Relaxed structures from a DFT study of the reaction Si-H* + Mg(EtCp)2 → Si-Mg(EtCp)* + EtCpH (ligand exchange on a hydrogen-ended surface) on Si(100)-(2×1), with one H on each dimer atom

They can include metastable forms, forms that only their symmetry keeps from distorting, and reference structures, such as a clean host or a free molecule. Many lattices were held, and may come from another functional. Learned potentials proposed many of the starting structures, and made any amorphous part.

A slab (14 C, 42 H, 1 Mg and 56 Si atoms), relaxed in r2SCAN+rVV10 with the first 32 atoms held:
113
Lattice="10.8715 0 0 0 10.8715 0 0 0 30" pbc="T T F"
H 0.806 0.806 6.006
H 6.239 0.804 6
H 1.912 1.912 6.006
H 7.35 1.914 6
H 3.524 3.524 6.006
H 8.957 3.522 6
H 4.63 4.63 6.006
H 10.068 4.632 6
H 0.804 6.239 6
H 6.242 6.242 6.006
H 7.348 7.348 6.006
H 1.914 7.35 6
H 3.522 8.957 6
H 8.959 8.959 6.006
H 4.632 10.068 6
H 10.066 10.066 6.006
Si 0 0 6.928
Si 5.436 0 6.928
Si 2.718 2.718 6.928
Si 8.154 2.718 6.928
Si 0 5.436 6.928
Si 5.436 5.436 6.928
Si 2.718 8.154 6.928
Si 8.154 8.154 6.928
Si 4.077 1.359 8.287
Si 9.513 1.359 8.287
Si 1.359 4.077 8.287
Si 6.795 4.077 8.287
Si 4.077 6.795 8.287
Si 9.513 6.795 8.287
Si 1.359 9.513 8.287
Si 6.795 9.513 8.287
Si 8.13 0.025 9.644
Si 5.459 2.695 9.644
Si 10.847 2.741 9.641
Si 8.177 5.411 9.641
Si 2.696 5.458 9.643
Si 0.024 8.131 9.642
Si 5.414 8.177 9.641
Si 2.742 10.849 9.641
Si 1.36 1.362 10.912
Si 4.078 4.077 10.919
Si 6.794 6.792 10.912
Si 9.512 9.514 10.915
Si 6.796 1.362 11.087
Si 9.507 4.07 11.082
Si 1.36 6.794 11.081
Si 4.082 9.516 11.079
Si 0.002 0.005 12.225
Si 2.716 2.717 12.231
Si 5.441 5.433 12.234
Si 8.152 8.15 12.223
Si 5.436 0.004 12.487
Si 8.151 2.717 12.498
Si 10.868 5.429 12.473
Si 2.725 8.156 12.474
Si 9.593 1.275 13.731
Si 3.999 1.441 13.728
Si 1.428 3.999 13.718
Si 6.712 4.154 13.742
Si 4.155 6.722 13.716
Si 9.431 6.86 13.707
Si 6.873 9.431 13.718
Si 1.293 9.593 13.707
Si 2.213 0.504 14.943
Si 0.511 2.208 14.946
Si 4.905 3.242 14.949
Si 3.21 4.942 14.929
Si 7.647 5.949 14.949
Si 5.942 7.648 14.94
Si 10.388 8.637 14.908
Si 8.681 10.333 14.929
H 2.586 0.121 16.338
H 0.14 2.588 16.343
H 2.83 5.323 16.322
H 8.032 5.591 16.345
H 5.562 8.033 16.333
H 10.792 8.244 16.289
H 8.319 10.674 16.334
H 5.238 2.889 16.356
H 8.315 2.545 16.455
H 6.441 0.831 17.365
C 7.892 2.533 17.452
H 0.018 10.488 17.552
H 9.053 8.627 17.781
C 6.914 1.621 17.937
C 8.216 3.421 18.507
H 8.934 4.23 18.46
C 10.599 10.699 18.575
H 3.963 1.421 18.675
H 6.909 9.543 18.678
H 6.958 7.784 18.859
C 8.915 8.731 18.862
Mg 8.873 1.288 19.115
H 1.006 1.583 19.104
C 7.423 8.719 19.184
C 6.62 1.947 19.288
H 9.385 7.844 19.309
C 9.646 9.958 19.326
C 0.256 0.86 19.395
C 7.435 3.057 19.637
C 4.153 1.713 19.712
H 4.028 2.797 19.779
H 5.649 0.211 20.086
C 5.566 1.303 20.137
H 3.395 1.236 20.34
H 7.244 8.824 20.258
H 7.444 3.546 20.603
C 9.582 10.552 20.618
C 10.499 0.767 20.661
H 5.728 1.577 21.186
H 8.963 10.216 21.44
H 10.685 1.407 21.514

A slab (14 C, 42 H, 1 Mg and 56 Si atoms), relaxed in r2SCAN+rVV10 with the first 32 atoms held:
113
Lattice="10.8715 0 0 0 10.8715 0 0 0 30" pbc="T T F"
H 0.806 0.806 6.006
H 6.239 0.804 6
H 1.912 1.912 6.006
H 7.35 1.914 6
H 3.524 3.524 6.006
H 8.957 3.522 6
H 4.63 4.63 6.006
H 10.068 4.632 6
H 0.804 6.239 6
H 6.242 6.242 6.006
H 7.348 7.348 6.006
H 1.914 7.35 6
H 3.522 8.957 6
H 8.959 8.959 6.006
H 4.632 10.068 6
H 10.066 10.066 6.006
Si 0 0 6.928
Si 5.436 0 6.928
Si 2.718 2.718 6.928
Si 8.154 2.718 6.928
Si 0 5.436 6.928
Si 5.436 5.436 6.928
Si 2.718 8.154 6.928
Si 8.154 8.154 6.928
Si 4.077 1.359 8.287
Si 9.513 1.359 8.287
Si 1.359 4.077 8.287
Si 6.795 4.077 8.287
Si 4.077 6.795 8.287
Si 9.513 6.795 8.287
Si 1.359 9.513 8.287
Si 6.795 9.513 8.287
Si 8.13 0.023 9.644
Si 5.463 2.689 9.641
Si 10.849 2.739 9.641
Si 8.175 5.414 9.646
Si 2.694 5.461 9.639
Si 0.019 8.135 9.641
Si 5.411 8.179 9.642
Si 2.747 10.848 9.646
Si 1.357 1.355 10.914
Si 4.078 4.074 10.903
Si 6.795 6.806 10.918
Si 9.509 9.513 10.92
Si 6.793 1.352 11.089
Si 9.507 4.065 11.082
Si 1.36 6.804 11.074
Si 4.091 9.519 11.092
Si 10.866 0.002 12.233
Si 2.72 2.719 12.217
Si 5.435 5.433 12.213
Si 8.139 8.175 12.245
Si 8.158 2.694 12.492
Si 10.865 5.442 12.456
Si 2.718 8.167 12.476
Si 5.456 10.862 12.517
Si 9.565 1.229 13.745
Si 3.994 1.438 13.721
Si 1.428 4.013 13.687
Si 6.715 4.144 13.704
Si 4.153 6.724 13.697
Si 9.436 6.874 13.695
Si 1.276 9.59 13.723
Si 6.926 9.468 13.797
Si 2.184 0.533 14.928
Si 0.481 2.237 14.895
Si 4.898 3.256 14.913
Si 3.202 4.952 14.911
Si 7.658 5.926 14.909
Si 5.956 7.623 14.911
Si 10.344 8.663 14.916
Si 8.665 10.397 15.148
H 10.792 8.159 16.249
H 2.554 0.186 16.336
H 0.106 2.664 16.277
H 5.234 2.925 16.329
H 2.829 5.326 16.31
H 8.028 5.542 16.306
H 5.563 7.901 16.326
H 6.015 9.945 16.859
H 4.626 0.072 17.184
H 6.652 1.739 17.281
H 3.334 8.761 17.37
H 0.769 9.864 17.545
C 5.583 10.61 17.618
Mg 8.79 0.102 17.742
H 8.225 7.957 17.709
C 6.424 0.931 17.968
H 0.569 1.592 18.196
C 0.113 10.282 18.296
H 10.601 7.594 18.416
C 3.286 8.572 18.447
C 10.867 0.783 18.627
H 2.823 7.592 18.589
H 5.301 7.835 18.607
C 8.465 7.637 18.731
H 8.333 6.552 18.77
H 2.634 9.325 18.894
C 5.363 9.921 18.933
C 9.887 8.053 19.108
C 4.677 8.609 19.079
C 10.086 9.54 19.104
C 6.565 0.962 19.321
H 7.733 8.094 19.405
C 9.892 0.901 19.648
H 7.052 1.747 19.888
C 9.41 10.47 19.94
C 5.934 10.668 19.909
H 9.601 1.818 20.143
H 10.123 7.657 20.104
H 4.618 8.354 20.142
H 8.676 10.217 20.695
H 5.936 10.431 20.967

A slab (14 C, 42 H, 1 Mg and 56 Si atoms), relaxed in r2SCAN+rVV10 with the first 32 atoms held:
113
Lattice="10.8715 0 0 0 10.8715 0 0 0 30" pbc="T T F"
H 0.806 0.806 6.005
H 6.239 0.804 6
H 1.912 1.912 6.005
H 7.35 1.914 6
H 3.524 3.524 6.005
H 8.957 3.522 6
H 4.63 4.63 6.005
H 10.068 4.632 6
H 0.804 6.239 6
H 6.242 6.242 6.005
H 7.348 7.348 6.005
H 1.914 7.35 6
H 3.522 8.957 6
H 8.959 8.959 6.005
H 4.632 10.068 6
H 10.066 10.066 6.005
Si 0 0 6.928
Si 5.436 0 6.928
Si 2.718 2.718 6.928
Si 8.154 2.718 6.928
Si 0 5.436 6.928
Si 5.436 5.436 6.928
Si 2.718 8.154 6.928
Si 8.154 8.154 6.928
Si 4.077 1.359 8.287
Si 9.513 1.359 8.287
Si 1.359 4.077 8.287
Si 6.795 4.077 8.287
Si 4.077 6.795 8.287
Si 9.513 6.795 8.287
Si 1.359 9.513 8.287
Si 6.795 9.513 8.287
Si 8.128 0.025 9.64
Si 5.459 2.694 9.642
Si 10.849 2.742 9.642
Si 8.177 5.413 9.643
Si 2.696 5.458 9.642
Si 0.023 8.131 9.642
Si 5.413 8.177 9.641
Si 2.741 10.848 9.643
Si 1.359 1.36 10.915
Si 4.078 4.075 10.916
Si 6.796 6.797 10.915
Si 9.508 9.515 10.911
Si 6.796 1.359 11.084
Si 9.514 4.076 11.083
Si 1.361 6.793 11.08
Si 4.077 9.511 11.083
Si 10.866 0.001 12.224
Si 2.718 2.718 12.232
Si 5.437 5.437 12.227
Si 8.152 8.159 12.228
Si 8.156 2.717 12.484
Si 0.003 5.435 12.482
Si 2.718 8.15 12.482
Si 5.437 10.869 12.483
Si 9.592 1.283 13.725
Si 4 1.431 13.721
Si 1.438 3.999 13.726
Si 6.723 4.157 13.718
Si 4.155 6.714 13.723
Si 9.438 6.877 13.713
Si 6.87 9.435 13.728
Si 1.275 9.588 13.708
Si 2.205 0.497 14.929
Si 0.511 2.209 14.945
Si 4.934 3.224 14.93
Si 3.23 4.926 14.946
Si 7.654 5.949 14.932
Si 5.942 7.642 14.945
Si 10.364 8.662 14.938
Si 8.661 10.366 14.942
H 2.574 0.081 16.31
H 0.139 2.591 16.338
H 5.327 2.838 16.316
H 2.861 5.296 16.345
H 8.062 5.577 16.316
H 5.556 8.011 16.338
H 10.746 8.284 16.331
H 8.281 10.747 16.336
H 5.064 0.241 16.785
H 7.93 3.125 16.848
H 3.343 2.164 17.522
H 6.002 4.81 17.601
C 5.177 0.152 17.86
C 8.011 2.983 17.919
H 9.598 1.416 18.098
H 6.729 9.424 18.069
H 1.729 0.472 18.465
C 6.054 10.129 18.535
C 3.363 1.901 18.586
C 8.894 2.084 18.577
H 7.691 6.422 18.552
C 6.264 4.785 18.666
C 4.457 0.902 18.832
H 1.209 2.13 18.825
C 7.26 3.686 18.903
H 6.031 6.937 18.913
C 1.987 1.384 19.012
Mg 6.737 1.407 19.039
H 3.567 2.836 19.123
C 6.779 6.16 19.097
H 5.329 4.577 19.201
C 5.883 10.323 19.928
C 8.692 2.222 19.973
C 4.906 0.466 20.109
H 1.977 1.143 20.078
C 7.685 3.203 20.173
H 7.019 6.165 20.163
H 9.216 1.678 20.749
H 6.404 9.79 20.712
H 4.544 0.836 21.061
H 7.311 3.542 21.131

A slab (14 C, 42 H, 1 Mg and 56 Si atoms), relaxed in r2SCAN+rVV10 with the first 32 atoms held:
113
Lattice="10.8715 0 0 0 10.8715 0 0 0 30" pbc="T T F"
H 0.806 0.806 6.005
H 6.239 0.804 6
H 1.912 1.912 6.005
H 7.35 1.914 6
H 3.524 3.524 6.005
H 8.957 3.522 6
H 4.63 4.63 6.005
H 10.068 4.632 6
H 0.804 6.239 6
H 6.242 6.242 6.005
H 7.348 7.348 6.005
H 1.914 7.35 6
H 3.522 8.957 6
H 8.959 8.959 6.005
H 4.632 10.068 6
H 10.066 10.066 6.005
Si 0 0 6.928
Si 5.436 0 6.928
Si 2.718 2.718 6.928
Si 8.154 2.718 6.928
Si 0 5.436 6.928
Si 5.436 5.436 6.928
Si 2.718 8.154 6.928
Si 8.154 8.154 6.928
Si 4.077 1.359 8.287
Si 9.513 1.359 8.287
Si 1.359 4.077 8.287
Si 6.795 4.077 8.287
Si 4.077 6.795 8.287
Si 9.513 6.795 8.287
Si 1.359 9.513 8.287
Si 6.795 9.513 8.287
Si 8.128 0.026 9.64
Si 5.459 2.694 9.643
Si 10.849 2.742 9.641
Si 8.177 5.413 9.643
Si 2.697 5.457 9.642
Si 0.023 8.13 9.642
Si 5.413 8.177 9.641
Si 2.742 10.848 9.643
Si 1.36 1.36 10.914
Si 4.078 4.075 10.918
Si 6.795 6.797 10.916
Si 9.508 9.515 10.91
Si 6.795 1.359 11.084
Si 9.514 4.077 11.083
Si 1.361 6.793 11.081
Si 4.077 9.51 11.083
Si 10.868 0.001 12.221
Si 2.716 2.718 12.233
Si 5.438 5.435 12.229
Si 8.151 8.161 12.228
Si 8.156 2.718 12.484
Si 0.004 5.435 12.482
Si 2.719 8.149 12.483
Si 5.436 10.869 12.483
Si 9.594 1.283 13.72
Si 3.998 1.429 13.721
Si 1.438 3.999 13.73
Si 6.724 4.157 13.722
Si 4.157 6.713 13.724
Si 9.439 6.879 13.709
Si 6.869 9.437 13.73
Si 1.276 9.588 13.708
Si 2.204 0.496 14.932
Si 0.509 2.207 14.946
Si 4.933 3.22 14.928
Si 3.232 4.924 14.947
Si 7.658 5.952 14.932
Si 5.942 7.643 14.945
Si 10.364 8.663 14.936
Si 8.664 10.37 14.939
H 2.569 0.077 16.314
H 0.132 2.584 16.341
H 5.325 2.826 16.312
H 2.866 5.295 16.347
H 8.075 5.589 16.316
H 5.554 8.011 16.337
H 10.743 8.285 16.33
H 8.296 10.762 16.333
H 5.066 0.314 16.751
H 7.98 3.15 16.882
H 6.008 4.869 17.406
C 5.186 0.177 17.82
H 3.516 2.445 17.758
H 6.814 9.519 17.944
C 7.97 3.049 17.961
H 2.393 1.241 18.338
H 9.59 1.552 18.334
C 6.105 10.164 18.447
C 6.127 4.833 18.496
C 3.295 1.801 18.62
H 7.519 6.499 18.582
C 8.823 2.206 18.727
H 5.819 6.978 18.75
C 4.427 0.835 18.832
C 7.114 3.758 18.85
H 5.132 4.599 18.897
Mg 6.666 1.456 19.046
C 6.553 6.21 19.009
H 2.182 3.38 19.605
C 2.972 2.662 19.836
C 5.93 10.275 19.846
C 4.901 0.353 20.083
C 8.494 2.385 20.093
H 6.664 6.201 20.096
H 3.85 3.218 20.177
C 7.439 3.333 20.168
H 6.48 9.73 20.603
H 2.627 2.049 20.673
H 8.965 1.889 20.932
H 4.533 0.652 21.055
H 6.975 3.694 21.078

A slab (14 C, 42 H, 1 Mg and 56 Si atoms), relaxed in r2SCAN+rVV10 with the first 32 atoms held:
113
Lattice="10.8715 0 0 0 10.8715 0 0 0 30" pbc="T T F"
H 0.806 0.806 6.005
H 6.239 0.804 6
H 1.912 1.912 6.005
H 7.35 1.914 6
H 3.524 3.524 6.005
H 8.957 3.522 6
H 4.63 4.63 6.005
H 10.068 4.632 6
H 0.804 6.239 6
H 6.242 6.242 6.005
H 7.348 7.348 6.005
H 1.914 7.35 6
H 3.522 8.957 6
H 8.959 8.959 6.005
H 4.632 10.068 6
H 10.066 10.066 6.005
Si 0 0 6.928
Si 5.436 0 6.928
Si 2.718 2.718 6.928
Si 8.154 2.718 6.928
Si 0 5.436 6.928
Si 5.436 5.436 6.928
Si 2.718 8.154 6.928
Si 8.154 8.154 6.928
Si 4.077 1.359 8.287
Si 9.513 1.359 8.287
Si 1.359 4.077 8.287
Si 6.795 4.077 8.287
Si 4.077 6.795 8.287
Si 9.513 6.795 8.287
Si 1.359 9.513 8.287
Si 6.795 9.513 8.287
Si 8.127 0.025 9.639
Si 5.459 2.694 9.643
Si 10.851 2.741 9.643
Si 8.178 5.412 9.642
Si 2.696 5.456 9.641
Si 0.023 8.13 9.642
Si 5.412 8.179 9.641
Si 2.741 10.849 9.643
Si 1.362 1.36 10.919
Si 4.075 4.073 10.917
Si 6.795 6.797 10.912
Si 9.508 9.515 10.908
Si 6.795 1.357 11.084
Si 9.515 4.075 11.082
Si 1.362 6.791 11.079
Si 4.077 9.513 11.084
Si 10.865 0.001 12.222
Si 2.723 2.714 12.242
Si 5.434 5.439 12.222
Si 8.153 8.158 12.226
Si 5.436 -0.001 12.489
Si 8.157 2.715 12.481
Si 0.006 5.432 12.482
Si 2.719 8.149 12.48
Si 9.593 1.282 13.725
Si 4.004 1.43 13.741
Si 1.439 3.997 13.732
Si 6.721 4.157 13.705
Si 4.157 6.716 13.722
Si 9.441 6.876 13.707
Si 6.871 9.433 13.727
Si 1.274 9.585 13.702
Si 2.202 0.485 14.935
Si 4.942 3.236 14.939
Si 3.23 4.93 14.947
Si 7.655 5.944 14.916
Si 5.946 7.64 14.945
Si 10.366 8.66 14.935
Si 8.662 10.364 14.939
Si 0.512 2.203 14.95
H 2.552 0.045 16.314
H 0.138 2.58 16.346
H 5.355 2.888 16.332
H 2.862 5.305 16.345
H 8.064 5.557 16.293
H 5.567 8.006 16.342
H 10.748 8.281 16.328
H 8.282 10.744 16.332
H 5.149 0.285 16.711
H 8.1 3.208 16.952
H 3.347 2.138 17.354
C 5.221 0.202 17.789
H 6.199 5.002 17.842
C 8.139 3.001 18.015
H 9.555 1.274 18.136
H 6.816 9.532 18.065
C 3.293 1.855 18.411
H 8.334 6.271 18.38
H 2.346 1.309 18.52
C 6.089 10.203 18.502
C 8.917 1.988 18.64
C 4.429 0.925 18.727
C 6.643 4.98 18.846
H 6.882 7.143 18.911
Mg 6.687 1.504 19.039
H 2.376 3.726 19.017
C 7.445 3.726 19.026
H 4.141 3.72 19.115
C 7.483 6.242 19.065
C 3.245 3.113 19.269
H 5.807 4.997 19.554
C 5.848 10.388 19.884
C 4.834 0.501 20.024
C 8.701 2.072 20.036
H 7.879 6.265 20.084
H 3.182 2.87 20.332
C 7.792 3.137 20.273
H 6.355 9.878 20.693
H 9.144 1.434 20.789
H 4.414 0.845 20.96
H 7.438 3.469 21.242

A slab (14 C, 42 H, 1 Mg and 56 Si atoms), relaxed in r2SCAN+rVV10 with the first 32 atoms held:
113
Lattice="10.8715 0 0 0 10.8715 0 0 0 30" pbc="T T F"
H 0.806 0.806 6.006
H 6.239 0.804 6
H 1.912 1.912 6.006
H 7.35 1.914 6
H 3.524 3.524 6.006
H 8.957 3.522 6
H 4.63 4.63 6.006
H 10.068 4.632 6
H 0.804 6.239 6
H 6.242 6.242 6.006
H 7.348 7.348 6.006
H 1.914 7.35 6
H 3.522 8.957 6
H 8.959 8.959 6.006
H 4.632 10.068 6
H 10.066 10.066 6.006
Si 0 0 6.928
Si 5.436 0 6.928
Si 2.718 2.718 6.928
Si 8.154 2.718 6.928
Si 0 5.436 6.928
Si 5.436 5.436 6.928
Si 2.718 8.154 6.928
Si 8.154 8.154 6.928
Si 4.077 1.359 8.287
Si 9.513 1.359 8.287
Si 1.359 4.077 8.287
Si 6.795 4.077 8.287
Si 4.077 6.795 8.287
Si 9.513 6.795 8.287
Si 1.359 9.513 8.287
Si 6.795 9.513 8.287
Si 8.129 0.025 9.64
Si 5.46 2.694 9.643
Si 10.849 2.741 9.642
Si 8.178 5.413 9.643
Si 2.697 5.457 9.642
Si 0.023 8.131 9.643
Si 5.413 8.177 9.642
Si 2.741 10.848 9.644
Si 1.359 1.36 10.915
Si 4.078 4.075 10.916
Si 6.795 6.796 10.916
Si 9.508 9.515 10.91
Si 6.796 1.359 11.084
Si 9.514 4.076 11.083
Si 1.362 6.793 11.081
Si 4.077 9.51 11.083
Si 10.866 0.001 12.224
Si 2.717 2.718 12.231
Si 5.437 5.435 12.229
Si 8.152 8.159 12.227
Si 8.157 2.717 12.486
Si 0.004 5.435 12.482
Si 2.719 8.149 12.483
Si 5.437 10.869 12.483
Si 9.593 1.283 13.726
Si 3.999 1.43 13.719
Si 1.439 3.999 13.727
Si 6.723 4.156 13.721
Si 4.156 6.713 13.725
Si 9.439 6.877 13.71
Si 6.87 9.435 13.728
Si 1.276 9.587 13.708
Si 2.205 0.495 14.928
Si 0.513 2.209 14.945
Si 4.932 3.22 14.93
Si 3.23 4.924 14.947
Si 7.656 5.95 14.93
Si 5.943 7.642 14.945
Si 10.365 8.662 14.937
Si 8.662 10.365 14.94
H 2.575 0.077 16.309
H 0.144 2.592 16.339
H 5.32 2.828 16.316
H 2.862 5.294 16.346
H 8.071 5.581 16.312
H 5.557 8.011 16.339
H 10.745 8.283 16.331
H 8.283 10.745 16.335
H 5.058 0.204 16.777
H 7.916 3.116 16.77
H 3.326 2.11 17.521
H 5.985 4.818 17.51
C 7.999 2.989 17.843
C 5.188 0.126 17.85
H 9.601 1.44 18.04
H 6.766 9.423 18.048
H 1.746 0.401 18.497
C 8.892 2.107 18.512
H 7.66 6.431 18.487
C 6.088 10.122 18.519
C 3.36 1.855 18.587
C 6.239 4.788 18.576
C 4.471 0.873 18.827
H 1.206 2.056 18.845
C 7.241 3.696 18.819
H 5.997 6.939 18.835
C 1.996 1.323 19.031
Mg 6.743 1.414 18.99
C 6.744 6.162 19.021
H 3.559 2.797 19.114
H 5.3 4.573 19.103
C 8.691 2.262 19.905
C 5.934 10.324 19.912
C 4.945 0.453 20.101
H 2.001 1.093 20.1
C 7.672 3.234 20.094
H 6.975 6.162 20.089
H 9.22 1.733 20.687
H 6.475 9.806 20.693
H 7.296 3.582 21.048
H 4.592 0.825 21.056

A slab (7 C, 32 H, 1 Mg and 56 Si atoms), relaxed in r2SCAN+rVV10 with the first 32 atoms held:
96
Lattice="10.8715 0 0 0 10.8715 0 0 0 30" pbc="T T F"
H 0.806 0.806 6.005
H 6.239 0.804 6
H 1.912 1.912 6.005
H 7.35 1.914 6
H 3.524 3.524 6.005
H 8.957 3.522 6
H 4.63 4.63 6.005
H 10.068 4.632 6
H 0.804 6.239 6
H 6.242 6.242 6.005
H 7.348 7.348 6.005
H 1.914 7.35 6
H 3.522 8.957 6
H 8.959 8.959 6.005
H 4.632 10.068 6
H 10.066 10.066 6.005
Si 0 0 6.928
Si 5.436 0 6.928
Si 2.718 2.718 6.928
Si 8.154 2.718 6.928
Si 0 5.436 6.928
Si 5.436 5.436 6.928
Si 2.718 8.154 6.928
Si 8.154 8.154 6.928
Si 4.077 1.359 8.287
Si 9.513 1.359 8.287
Si 1.359 4.077 8.287
Si 6.795 4.077 8.287
Si 4.077 6.795 8.287
Si 9.513 6.795 8.287
Si 1.359 9.513 8.287
Si 6.795 9.513 8.287
Si 8.13 0.025 9.641
Si 5.459 2.696 9.641
Si 10.85 2.74 9.644
Si 8.179 5.406 9.64
Si 2.694 5.46 9.643
Si 0.023 8.132 9.64
Si 5.411 8.177 9.641
Si 2.74 10.849 9.643
Si 1.358 1.357 10.92
Si 4.075 4.076 10.914
Si 6.795 6.79 10.904
Si 9.515 9.515 10.912
Si 6.795 1.363 11.082
Si 9.513 4.074 11.086
Si 1.357 6.797 11.081
Si 4.074 9.513 11.084
Si 10.862 0.005 12.236
Si 2.719 2.717 12.232
Si 5.433 5.44 12.223
Si 8.155 8.147 12.209
Si 8.158 2.712 12.49
Si 10.87 5.44 12.483
Si 2.707 8.159 12.485
Si 5.442 10.869 12.479
Si 9.572 1.261 13.742
Si 4.004 1.431 13.723
Si 1.434 4.001 13.721
Si 6.72 4.16 13.713
Si 4.149 6.724 13.716
Si 9.434 6.884 13.716
Si 6.905 9.447 13.695
Si 1.265 9.593 13.729
Si 2.207 0.51 14.937
Si 0.501 2.211 14.935
Si 4.929 3.234 14.924
Si 3.224 4.933 14.935
Si 7.639 5.958 14.923
Si 5.947 7.668 14.905
Si 10.327 8.687 14.946
Si 8.614 10.394 15.029
H 2.584 0.137 16.336
H 0.148 2.59 16.336
H 5.324 2.872 16.32
H 2.855 5.303 16.335
H 8.002 5.599 16.327
H 5.591 8.055 16.308
H 10.738 8.267 16.321
H 8.368 2.901 17.115
Mg 7.527 10.807 17.309
H 4.934 1.318 18.083
C 8.539 3.152 18.169
H 8.8 4.213 18.212
C 5.763 0.782 18.529
H 9.406 2.58 18.512
H 5.058 9.532 18.499
H 6.445 3.404 18.635
C 5.826 10.251 18.751
C 6.953 1.377 19.03
C 7.303 2.836 19.012
C 7.06 9.968 19.388
C 7.759 0.325 19.553
H 7.401 8.993 19.711
H 8.723 0.445 20.031
H 7.472 3.18 20.039

A slab (7 C, 32 H, 1 Mg and 56 Si atoms), relaxed in r2SCAN+rVV10 with the first 32 atoms held:
96
Lattice="10.8715 0 0 0 10.8715 0 0 0 30" pbc="T T F"
H 0.806 0.806 6.005
H 6.239 0.804 6
H 1.912 1.912 6.005
H 7.35 1.914 6
H 3.524 3.524 6.005
H 8.957 3.522 6
H 4.63 4.63 6.005
H 10.068 4.632 6
H 0.804 6.239 6
H 6.242 6.242 6.005
H 7.348 7.348 6.005
H 1.914 7.35 6
H 3.522 8.957 6
H 8.959 8.959 6.005
H 4.632 10.068 6
H 10.066 10.066 6.005
Si 0 0 6.928
Si 5.436 0 6.928
Si 2.718 2.718 6.928
Si 8.154 2.718 6.928
Si 0 5.436 6.928
Si 5.436 5.436 6.928
Si 2.718 8.154 6.928
Si 8.154 8.154 6.928
Si 4.077 1.359 8.287
Si 9.513 1.359 8.287
Si 1.359 4.077 8.287
Si 6.795 4.077 8.287
Si 4.077 6.795 8.287
Si 9.513 6.795 8.287
Si 1.359 9.513 8.287
Si 6.795 9.513 8.287
Si 8.13 0.025 9.642
Si 5.459 2.696 9.642
Si 10.85 2.74 9.643
Si 8.179 5.406 9.64
Si 2.694 5.46 9.643
Si 0.024 8.132 9.64
Si 5.411 8.176 9.642
Si 2.741 10.848 9.643
Si 1.358 1.358 10.918
Si 4.075 4.077 10.917
Si 6.795 6.788 10.905
Si 9.515 9.514 10.911
Si 6.795 1.363 11.082
Si 9.513 4.073 11.086
Si 1.358 6.797 11.082
Si 4.075 9.512 11.084
Si 10.864 0.005 12.234
Si 2.717 2.717 12.232
Si 5.435 5.438 12.228
Si 8.154 8.147 12.208
Si 8.156 2.713 12.49
Si 10.87 5.439 12.482
Si 2.71 8.158 12.486
Si 5.442 10.868 12.479
Si 9.575 1.264 13.737
Si 4.002 1.431 13.72
Si 1.433 4.002 13.723
Si 6.719 4.157 13.721
Si 4.152 6.723 13.721
Si 9.434 6.882 13.714
Si 6.905 9.445 13.695
Si 1.268 9.593 13.726
Si 2.207 0.509 14.938
Si 0.5 2.21 14.936
Si 4.926 3.229 14.93
Si 3.224 4.932 14.939
Si 7.644 5.955 14.928
Si 5.951 7.667 14.912
Si 10.33 8.687 14.938
Si 8.62 10.394 15.017
H 2.588 0.136 16.335
H 0.136 2.585 16.337
H 5.307 2.853 16.327
H 2.852 5.303 16.337
H 8.017 5.593 16.328
H 5.595 8.064 16.313
H 10.737 8.274 16.317
H 8.577 2.9 17.441
Mg 7.636 10.726 17.351
H 7.106 3.597 18.126
C 8.145 3.338 18.349
H 5.537 1.693 18.505
H 4.963 9.939 18.494
H 8.683 4.267 18.552
C 6.207 0.899 18.807
C 5.9 10.382 18.807
C 7.528 1.07 19.311
C 7.03 9.684 19.301
H 7.111 8.613 19.431
C 8.239 2.373 19.53
C 8.032 10.645 19.609
H 9.291 2.169 19.757
H 9.009 10.435 20.026
H 7.827 2.862 20.422

A slab (7 C, 32 H, 1 Mg and 56 Si atoms), relaxed in r2SCAN+rVV10 with the first 32 atoms held:
96
Lattice="10.8715 0 0 0 10.8715 0 0 0 30" pbc="T T F"
H 0.806 0.806 6.005
H 6.239 0.804 6
H 1.912 1.912 6.005
H 7.35 1.914 6
H 3.524 3.524 6.005
H 8.957 3.522 6
H 4.63 4.63 6.005
H 10.068 4.632 6
H 0.804 6.239 6
H 6.242 6.242 6.005
H 7.348 7.348 6.005
H 1.914 7.35 6
H 3.522 8.957 6
H 8.959 8.959 6.005
H 4.632 10.068 6
H 10.066 10.066 6.005
Si 0 0 6.928
Si 5.436 0 6.928
Si 2.718 2.718 6.928
Si 8.154 2.718 6.928
Si 0 5.436 6.928
Si 5.436 5.436 6.928
Si 2.718 8.154 6.928
Si 8.154 8.154 6.928
Si 4.077 1.359 8.287
Si 9.513 1.359 8.287
Si 1.359 4.077 8.287
Si 6.795 4.077 8.287
Si 4.077 6.795 8.287
Si 9.513 6.795 8.287
Si 1.359 9.513 8.287
Si 6.795 9.513 8.287
Si 8.13 0.024 9.642
Si 5.459 2.695 9.642
Si 10.85 2.741 9.644
Si 8.179 5.407 9.64
Si 2.694 5.459 9.643
Si 0.024 8.131 9.64
Si 5.411 8.177 9.642
Si 2.741 10.849 9.643
Si 1.359 1.358 10.918
Si 4.074 4.075 10.915
Si 6.795 6.789 10.905
Si 9.514 9.513 10.911
Si 6.794 1.361 11.082
Si 9.513 4.074 11.086
Si 1.358 6.797 11.082
Si 4.075 9.513 11.085
Si 10.863 0.005 12.23
Si 2.718 2.717 12.234
Si 5.433 5.438 12.223
Si 8.155 8.145 12.211
Si 8.156 2.712 12.488
Si -0.001 5.44 12.483
Si 2.709 8.159 12.486
Si 5.442 10.868 12.482
Si 9.573 1.26 13.733
Si 4.003 1.431 13.726
Si 1.433 4.002 13.723
Si 6.718 4.156 13.713
Si 4.152 6.723 13.717
Si 9.435 6.882 13.719
Si 6.908 9.444 13.699
Si 1.265 9.594 13.725
Si 2.202 0.51 14.938
Si 0.494 2.211 14.934
Si 4.927 3.234 14.93
Si 3.224 4.935 14.937
Si 7.644 5.948 14.927
Si 5.953 7.661 14.909
Si 10.331 8.687 14.944
Si 8.621 10.397 15.026
H 2.574 0.132 16.336
H 0.123 2.583 16.334
H 5.316 2.87 16.327
H 2.856 5.31 16.335
H 8.012 5.571 16.327
H 5.593 8.048 16.31
H 10.752 8.267 16.315
Mg 7.498 10.846 17.28
H 4.715 0.941 17.927
H 8.011 7.776 18.013
C 5.604 0.573 18.422
H 9.435 8.713 18.492
H 5.238 9.242 18.537
C 5.881 10.087 18.745
H 6.764 2.439 18.83
C 6.684 1.361 18.896
C 8.634 8.067 18.867
H 9.099 7.159 19.26
C 7.127 10.027 19.427
C 7.625 0.485 19.51
C 7.802 8.786 19.932
H 8.546 0.781 19.997
H 7.043 8.099 20.321
H 8.446 9.049 20.778
